Simulation summary

We ran r2SCAN on a (100) film of Fe5Pt5Pd2 (about 12 Å thick (on the ordered crystal's own axes), with Co for the outermost Fe) and found that its density of states within about 0.2 eV of the Fermi level is 0.652 states/eV per atom, its spin polarisation near the Fermi level is -39.59 % and its largest spin moment on one atom is 3.433 μB.

When AuAg5 intermetallic (space group P-62m, no. 189) is calculated with r2SCAN, the density of states within about 0.2 eV of the Fermi level is 0.275 states/eV per atom.

When the (110) surface of Zr3AlN (space group Cmcm) (12.8 Å film) is calculated with PBEsol, the density of states within about 0.2 eV of the Fermi level is 0.789 states/eV per atom.

When the (0 0 1) surface plane of Hf4NO (space group P2_1/c, no. 14) (14.0 Å film) is calculated with HSE06, the density of states within about 0.2 eV of the Fermi level is 0.493 states/eV per atom.

When a thin (110)-oriented layer of BaPdGa intermetallic (about 10 Å thick (on the ordered crystal's own axes)) is calculated with BEEF-vdW, the density of states within about 0.2 eV of the Fermi level is 0.668 states/eV per atom.

When the (1 1 0) surface plane of Zr4Ag intermetallic (space group I4/m, no. 87) (15.1 Å film) is calculated with LDA, the density of states within about 0.2 eV of the Fermi level is 1.296 states/eV per atom.

When the (10-10) surface plane of aluminum niobium carbide (AlNbC2) (space group R-3m, no. 166) (9.0 Å film) is calculated with mBEEF, the density of states within about 0.2 eV of the Fermi level is 0.307 states/eV per atom.

When lanthanum aluminum silicide (La3Al3Si) (space group Imm2, no. 44) is calculated with HSE12+SOC, the density of states within about 0.2 eV of the Fermi level is 0.482 states/eV per atom.